DFT results

r2SCAN meta-GGA predicts that Mg3TeO6 in R3 has a theoretical density of 4.65 g/cm3, an energy above the convex hull of competing phases of 10 meV/atom and a crystal binding energy relative to isolated atoms of 4.77 eV per atom. In the lab, Mg3TeO6 (rhombohedral Mg3TeO6 type, R-3) shows a density of 4.47 g/cm³ (X-ray density).
r2SCAN meta-GGA predicts that PdAuRe2N4 in Pmma has an incompressibility of 282 GPa.
r2SCAN+U predicts that Mn₂Co₄Cu₃CsO₁₂ in C2/m has an incompressibility of 91 GPa.
r2SCAN meta-GGA gives In2TiO5 in Pnma an incompressibility of 183 GPa.